| Crystal | Space group | Functional | Result |
|---|---|---|---|
| VCoRhZn | F-43m | DFT (r2SCAN) | mean Bader basin volume V_Bader of V 9.6 Å³; mean Bader basin volume V_Bader of Co 12.5 Å³; mean Bader basin volume V_Bader of Rh 17.4 Å³; mean Bader basin volume V_Bader of Zn 11.1 Å³ |
| ZnPt3Ca3 | Cmcm | DFT (r2SCAN) | mean Bader basin volume V_Bader of Ca 14.0 Å³; mean Bader basin volume V_Bader of Pt 30.7 Å³; mean Bader basin volume V_Bader of Zn 17.6 Å³ |
| SnPb4TeS4 | R3m | r²SCAN+rVV10 | mean Bader basin volume V_Bader of Pb 24.9 Å³; mean Bader basin volume V_Bader of Sn 23.4 Å³; mean Bader basin volume V_Bader of Te 37.1 Å³; mean Bader basin volume V_Bader of S 28.1 Å³ |
| IrNi5Co2 | Immm | DFT (r2SCAN) | mean Bader basin volume V_Bader of Co 10.2 Å³; mean Bader basin volume V_Bader of Ni 10.6 Å³; mean Bader basin volume V_Bader of Ir 16.2 Å³ |
| Mn3SnP6O24 | P1 | r²SCAN+U | mean Bader basin volume V_Bader of Mn 6.6 Å³; mean Bader basin volume V_Bader of Sn 9.1 Å³; mean Bader basin volume V_Bader of P 2.8 Å³; mean Bader basin volume V_Bader of O 15.2 Å³ |
| SnCl2F2 | P-1 | r²SCAN+rVV10 | mean Bader basin volume V_Bader of Sn 11.5 Å³; mean Bader basin volume V_Bader of Cl 33.7 Å³; mean Bader basin volume V_Bader of F 14.9 Å³ |
| Rh2FeMg | P4/mmm | DFT (r2SCAN) | mean Bader basin volume V_Bader of Mg 5.1 Å³; mean Bader basin volume V_Bader of Fe 10.3 Å³; mean Bader basin volume V_Bader of Rh 20.4 Å³ |
| La8Te4SeS3 | R-3m | r²SCAN+rVV10 | mean Bader basin volume V_Bader of La 23.9 Å³; mean Bader basin volume V_Bader of Te 41.5 Å³; mean Bader basin volume V_Bader of Se 32.0 Å³; mean Bader basin volume V_Bader of S 28.7 Å³ |
| NiMg4La | Pmma | DFT (r2SCAN) | mean Bader basin volume V_Bader of La 29.1 Å³; mean Bader basin volume V_Bader of Mg 15.1 Å³; mean Bader basin volume V_Bader of Ni 47.5 Å³ |
| Ba4Sb2SiS11 | Cmc21 | r²SCAN+rVV10 | mean Bader basin volume V_Bader of Ba 26.3 Å³; mean Bader basin volume V_Bader of Sb 22.7 Å³; mean Bader basin volume V_Bader of Si 5.4 Å³; mean Bader basin volume V_Bader of S 28.5 Å³ |
| C17H10FN3O2 | P-1 | r²SCAN+rVV10 | mean Bader basin volume V_Bader of C 9.7 Å³; mean Bader basin volume V_Bader of H 6.0 Å³; mean Bader basin volume V_Bader of O 15.5 Å³; mean Bader basin volume V_Bader of N 12.7 Å³; mean Bader basin volume V_Bader of F 16.1 Å³ |
| Pt12Ni3Co | P4/mmm | DFT (r2SCAN) | mean Bader basin volume V_Bader of Co 9.7 Å³; mean Bader basin volume V_Bader of Ni 9.9 Å³; mean Bader basin volume V_Bader of Pt 15.9 Å³ |